Simulation summary

Crystal	Space group	Case	Functional	Band gap of the bands used, in HSE06 with spin-orbit coupling [eV]
Cu$_{2}$PdSe$_{4}$W	P-42m	temperature: 300, bands: hse06, carriers: electrons, doping: 19	r²SCAN's bands fitted to HSE06's (with spin-orbit coupling)	1.36